Simulation summary

With transition-state theory on HSE06-D3(BJ)//r2SCAN+rVV10, we obtain for the reaction MoO2Br* + H2 → MoHO2* + HBr on amorphous HfO2 with 6.7 OH/nm², functionalized by O-H* + MoO2Br2 → O-MoO2Br* + HBr (1.19 nm² periodic slab, gas held at 10 Pa) (remark: not checked against measurements; one patch of a glass that a learned potential made) a k_B T² d ln k/dT for the reaction from the adsorbed state at 250 °C of 1.18 eV, a log10 of the rate constant from the adsorbed state in s⁻¹ at 250 °C of -1.2, a log10(k_rev/s⁻¹) at 250 °C of 11.2, an activation energy from the local Arrhenius slope for gaseous product desorption at 250 °C of 0.38 eV, a log10 of the desorption rate constant of the gaseous product in s⁻¹ at 250 °C of 11.6 and a log10 of the reaction probability at 250 °C of -13.8.